Simulation summary

We ran DFT-PBEsol on orthorhombic Nb4CN3 (Pmm2) (remark: without LO-TO splitting) and found that its highest zone-center phonon is 637 cm⁻¹.
When triclinic Na2CdSnSeS3 (P1) is calculated with DFT-r2SCAN, the electron effective mass is 0.31 electron masses.
When MgScInAl (Pmmm) is calculated with HSE12s, the density of states within about 0.2 eV of the Fermi level is 0.262 states/eV per atom, the mean Fermi velocity is 8.612 10⁵ m/s, the shear modulus (Hill average) is 54.11 GPa, the Young's modulus (Hill average) is 128.6 GPa, the Poisson's ratio (Hill average) is 0.189 and the longitudinal speed of sound in a polycrystal is 5.718 km/s.
We ran DFT-r2SCAN on rhombohedral HfMoWC2 (R3m) (on the lattice of HfTiWC2) and found that its mean distance to the nearest neighbour is 2.150 Å and its mean distance from the Mo site to its 6 nearest neighbours is 2.218 Å.
We ran DFT-r2SCAN on orthorhombic InCl (Cmcm) (-0.75% biaxial strain in the (001) plane) (remark: without LO-TO splitting) and found that its highest zone-center phonon is 136 cm⁻¹.
When orthorhombic SO2Cl2 (Fdd2) (at 6 GPa) is calculated with HSE06+D3, the volume is 17 Å³ per atom.
We ran DFT-r2SCAN on Al2In3N5 (Imm2) and found that its bulk modulus is 166 GPa.
When trigonal SiGe4C (P3m1) (+2.25% uniaxial strain along [1-100], other dimensions held) is calculated with LDA+SOC, the density of states within about 0.2 eV of the Fermi level is 0.085 states/eV per atom.
We ran PET-MAD-S 1.6+D3(BJ) (machine-learned potential) on InSiS3 (P-31m) (-1% biaxial strain in the (0001) plane) and found that its energy relative to the unstrained cell is 2.129 meV/atom and its mean in-plane stress, positive in tension is -1.606 GPa.
We ran DFT-HSE06 on hexagonal MoN2 (P6_3/mmc) and found that its theoretical smallest direct gap is 1.603 eV.
When triclinic InBiTa2O8 (P-1) is calculated with DFT-PBEsol, the volume is 13 Å³ per atom.
When tetragonal Mo2Rh (I4/mmm) is calculated with DFT (LDA), the volume is 14 Å³ per atom.
When tetragonal Cs2MnCl4Br2 (I4/mmm) is calculated with DFT-r2SCAN (remark: doubtful), the hole mass (harmonic mean over directions) is 1.613 m_e.
We ran SevenNet-l3i5 (machine-learned potential) on orthorhombic FePb2 (Fmmm) and found that its formation energy is 0.3 eV per atom.
When orthorhombic CaNiSe2 (Cmcm) is calculated with DFT-r2SCAN, the lowest optical phonon at the zone centre (negative if imaginary) is -76.98 cm⁻¹.
When cubic NaMgSb (F-43m) is calculated with BEEF-vdW (remark: without LO-TO splitting), the highest zone-center phonon is 193 cm⁻¹.
When trigonal NbWSi2C4 (P3m1) is calculated with BLYP, the volume is 13 Å³ per atom.
When tetragonal Ta2IrPtCu2Al2 (P-4m2) (on the lattice of Zr2IrPtCu2Al2) is calculated with HISS, the density of states within about 0.2 eV of the Fermi level is 0.313 states/eV per atom.
We ran DFT-HSE06 on rhombohedral CuPtF6 (R-3) and found that its largest spin moment on one atom is 0.872 μB.
We ran evGW0@r2SCAN on monoclinic Cd2Br5Cl (C2) and found that its theoretical band gap is 5.2 eV.
We ran DFT-r2SCAN on CoAgTe4 (P2/m) (at 1.5 GPa) and found that its volume is 25 Å³ per atom.
We ran PET-OMat-S (machine-learned potential) on orthorhombic VRuCuAu (Pmmm) (remark: without LO-TO splitting) and found that its highest zone-center phonon is 232 cm⁻¹.
When tetragonal BaSrCa2P2O (I4mm) (+1% uniaxial strain along [001]) is calculated with HISS, the volume is 25 Å³ per atom.
When triclinic CdTlF6 (P-1) is calculated with rVV10 (remark: doubtful: it relaxed to a cell whose proportions differ from the given one's by over 8%), the volume is 15 Å³ per atom.